First-principles data

Crystal, Space group, Case, Method, Remark, Calculated bandgap [eV]
Au2AlBO4, I-4, -, PBEsol+D3(BJ), -, 0.0
Ga2InTeSe2, "P3m1, trigonal", pressure: 1 GPa, DFT-LDA, doubtful: the gap is so narrow that the bands may be crossed or inverted, 0.1
Bi8Te3, "R-3m, rhombohedral", -2% uniaxial deformation along [0001], HSE06+D3(BJ), -, 0.0
Nb4ZrC4, I4/m, -, DFT (PBEsol), -, 0.0
ordered Si1.5Ge0.5C, "C222, orthorhombic", pressure: 3 GPa, AM05, -, 0.0
C26H18N4Ni, Cmc21, at 6 GPa, r2SCAN meta-GGA, -, 1.2
Zn3MgS3Se, "Cm, monoclinic", -, HSE06 hybrid DFT, -, 3.2
FeGa2BiO6, "R3, rhombohedral", -, PBEsol+SOC, not the ground state, 0.6
scheelite-type rubidium perrhenate, -, ε_biax = +3% in the (100) plane, PBEsol0, -, 6.4
B5P2AsSb2, R3m, R3m order with 25% unlike pairs, HSE06 hybrid DFT, -, 1.0
V3SnGe5, C2, -, HSE06 hybrid DFT, -, 0.0
Bi2Cu2YTe2O4, "I4/mmm, tetragonal", -, rev-vdW-DF2, -, 0.0